[LAK on r2SCAN geometries] amorphous In-Ga-Zn oxide (In:Ga:Zn = 2:3:1), In atom (bonded to 5 O; 3.27 Å from the defect) at an O vacancy holding two H (charge +2; as one H on metal and a hydroxyl; the missing O was bonded to 2 In and 1 Ga; nearest metals Ga at 1.8 Å, In at 2.1 Å, In at 2.5 Å, Ga at 2.9 Å and Zn at 3.1 Å) (remark: such values missed their lab check, which had only other elements; a learned potential made the glass): indium-115 quadrupolar coupling C_Q = 279 MHz
[r2SCAN meta-GGA] amorphous In-Ga-Zn-O (In:Ga:Zn = 3:1:1), In atom (bonded to 6 O; 3.81 Å from the defect) at interstitial H (charge -1; as H on metal; nearest metals Zn at 1.7 Å, In at 1.8 Å, Zn at 2.8 Å, Ga at 3.1 Å and In at 3.2 Å) (remark: such values missed their lab check, which had only other elements; a learned potential made the glass; usually not the lowest form at this charge): indium-115 quadrupolar coupling C_Q = 257 MHz, ηQ = 0.57
[HSE06 on r2SCAN geometries] amorphous In-Zn mixed oxide with a molar In-to-Zn ratio of 2:1, In atom (bonded to 6 O; to 5 O without the defect; 2.86 Å from the defect) at an O vacancy holding two H (charge +2; as one H on metal and a hydroxyl; the missing O was bonded to 4 In; nearest metals In at 1.9 Å, In at 2.4 Å, In at 2.5 Å, In at 2.9 Å and Zn at 3.5 Å) (remark: such values missed their lab check, which had only other elements; a learned potential made the glass): indium-115 quadrupolar coupling C_Q = 395 MHz
[HSE06 on r2SCAN geometries] amorphous In-Ga-Zn oxide (In:Ga:Zn = 10:1:1), In atom (bonded to 5 O; 3.89 Å from the defect) at interstitial H (charge -1; as a hydroxyl; nearest metals In at 2.4 Å, In at 2.5 Å, In at 2.7 Å, In at 2.9 Å and Ga at 3.2 Å) (remark: such values missed their lab check, which had only other elements; a learned potential made the glass; it may ionize in a larger cell; metals trap two of the electrons, and in HSE06 such forms are almost never as stable as charge +1; includes a lasting rearrangement of the glass): indium-115 quadrupolar coupling C_Q = 355 MHz